optB88-vdW//rev-vdW-DF2 run on Rh2Si in Pnma, (111) slab, outer planes as cut: Rh/Si/Si/Rh at depths of 0.0/0.1/0.3/0.9 Å, axes: 5.5 × 3.9 × 7.4 Å (remark: not checked against measurements) finished: surface formation energy = 2.21 J/m^2
LDA on r²SCAN+rVV10 geometries run on a free-standing (010) film of 6 cation layers cut from polar orthorhombic (Pca21) ZrO2, polar axis c, with 1 NH3 taken up on each face per 27 Å² cell (remark: not checked against measurements) finished: surface formation energy (mean of both faces, relative to the crystal and free NH3 at 0 K) = 0.86 J/m^2, excess energy over the bulk monoclinic (P21/c) polymorph and free NH3 molecules at 0 K = 280.6 meV per cation, energy of the parent bulk crystal relative to the bulk monoclinic (P21/c) phase = 40.1 meV per cation, ΔE per adsorbed NH3 with respect to the clean film (negative when adsorption is favored) = -1.786 eV
r²SCAN+rVV10 run on freestanding (01-12)-oriented α-Al2O3 (corundum structure, R-3c) film 10 cation layers thick, clean slab, indexed to a 4.8 × 4.8 × 13.0 Å bulk cell (remark: not checked against measurements) finished: surface formation energy (mean of both faces) = 2.19 J/m^2, energy relative to the bulk α (corundum, R-3c) phase = 332.0 meV per cation, vacuum-level difference ΔE_vac between the two sides (absolute value) = 0.00 eV
LDA on r²SCAN+rVV10 geometries run on freestanding Hf0.5Zr0.5O2 membrane with (110) faces and 3 cation layers, derived from the polar oIII polymorph (Pca2_1), clean slab, c as the polar axis, Hf layers alternating with Zr layers (remark: not checked against measurements; it may have no barrier to the lower form; only metastable) finished: surface formation energy (mean of both faces) = 2.04 J/m^2, energy difference E − Em (m: bulk monoclinic P21/c phase) = 1609.0 meV per cation, vacuum-level difference ΔE_vac between the two sides (absolute value) = 0.04 eV
PBEsol on r²SCAN+rVV10 geometries run on a free-standing (100) film of 7 cation layers cut from tetragonal (P42/nmc) HfO2, indexed on a 3.6 × 3.6 × 5.2 Å cell, bare (remark: not checked against measurements) finished: surface formation energy (mean of both faces) = 1.46 J/m^2, energy difference E − Em (m: bulk monoclinic P21/c phase) = 614.5 meV per cation, energy of the parent bulk crystal relative to the bulk monoclinic (P21/c) phase = 134.8 meV per cation, vacuum-level difference ΔE_vac between the two sides (absolute value) = 0.00 eV
r²SCAN+rVV10 run on a free-standing (001) film of 4 cation layers cut from anatase (I41/amd) TiO2, bare (remark: not checked against measurements) finished: surface formation energy (mean of both faces) = 1.36 J/m^2, vacuum-level difference ΔE_vac between the two sides (absolute value) = 0.00 eV
optB88-vdW//rev-vdW-DF2 run on cobalt disilicide in Fm-3m, (100) slab, outer planes as cut: Si2/Co/Si2/Co at depths of 0.0/1.3/2.7/4.0 Å (remark: not checked against measurements) finished: surface formation energy (at mid-range chemical potentials) = 1.96 J/m^2
r²SCAN on r²SCAN+rVV10 geometries run on unsupported w-AlN(10-10) film (P6_3mc, 6 cation layers), 2×1 in-plane cell, uptake of 1 NH3 per face per 31 Å² (remark: not checked against measurements) finished: surface formation energy (mean of both faces, relative to the crystal and free NH3 at 0 K) = 1.14 J/m^2, energy with respect to bulk wurtzite (P63mc) and gas-phase NH3 at 0 K = 182.6 meV per cation, ΔE per adsorbed NH3 with respect to the clean film (negative when adsorption is favored) = -2.519 eV
DFT (PBEsol) run on NiSi2, (021) surface, fluorite structure, unreconstructed, terrace ending in a whole Si-Ni-Si layer, vicinal to (111), second lowest-energy edge termination in PBEsol at midway chemical potentials, whose least coordinated atom is Ni with 4 neighbours, with 1 fewer Si atom per period than the crystal and its terraces would have (remark: not checked against measurements) finished: surface formation energy (chemical potentials midway between the pure elements' limits) = 1.56 J/m^2
HSE06 on r²SCAN+rVV10 geometries run on a free-standing (10-10) film of 2 cation layers cut from hexagonal (P-3m1) La2O3, indexed on a 3.9 × 3.9 × 6.1 Å cell, bare (remark: not checked against measurements; it may have no barrier to the lower form; only metastable) finished: surface formation energy (mean of both faces) = 1.24 J/m^2, energy relative to the bulk hexagonal (P-3m1) phase = 920.5 meV per cation, vacuum-level difference ΔE_vac between the two sides (absolute value) = 0.00 eV
RPBE//rev-vdW-DF2 run on AlPd in P2_13, (210) slab, outer planes as cut: AlPd/Pd/Al/Al at depths of 0.0/0.2/0.3/0.4 Å (remark: not checked against measurements) finished: surface formation energy = 1.32 J/m^2
rev-vdW-DF2 run on diplatinum silicide in I4/mmm, (112) slab, axes: 4.0 × 4.0 × 6.0 Å (remark: not checked against measurements) finished: surface formation energy = 1.60 J/m^2
r²SCAN+rVV10 on rescaled PBEsol geometries run on cobalt in P6_3/mmc, (01-18) slab, non-reconstructed, misoriented from the (0001) plane (remark: not checked against measurements) finished: surface formation energy = 2.81 J/m^2; vs lab value: Co (Fm-3m): mean surface energy = 2.282 J/m² (high temperature, near melting point)
PBEsol on r²SCAN+rVV10 geometries run on a free-standing (001) film of 7 cation layers cut from rutile (P42/mnm) GeO2, bare (remark: not checked against measurements) finished: surface formation energy (mean of both faces) = 2.20 J/m^2, relative energy E_rel (bulk P42/mnm rutile = 0) = 760.7 meV per cation, vacuum-level difference ΔE_vac between the two sides (absolute value) = 0.00 eV
r²SCAN+rVV10//rev-vdW-DF2 run on vanadium disilicide in P6_222, (10-11) slab, outer planes as cut: V/VSi/Si/Si2 at depths of 0.0/0.6/1.1/1.7 Å (remark: not checked against measurements) finished: surface formation energy (at mid-range chemical potentials) = 3.09 J/m^2
r²SCAN+rVV10//rev-vdW-DF2 run on titanium trialuminide in I4/mmm, (103) slab, outer planes as cut: Al/Al/Al/Ti at depths of 0.0/0.6/1.1/1.7 Å, axes: 3.8 × 3.8 × 8.6 Å (remark: not checked against measurements) finished: surface formation energy (at mid-range chemical potentials) = 1.82 J/m^2
LDA on rescaled PBEsol geometries run on ruthenium aluminide in Pm-3m, (5 5 -1) face, miscut from (110), not reconstructed, second most favorable edge in PBEsol at the middle of the chemical potential range, most undercoordinated atom Ru with 7 neighbors, 0.5 Al atoms per period short of the bulk-plus-terrace count (remark: not checked against measurements) finished: surface formation energy (chemical potentials midway between the pure elements' limits) = 3.03 J/m^2
RPBE on rescaled PBEsol geometries run on aluminum in Fm-3m, (111) slab, unreconstructed surface (remark: not checked against measurements) finished: surface formation energy = 0.75 J/m^2; vs lab value: Al (Fm-3m): mean surface energy = 0.98 J/m²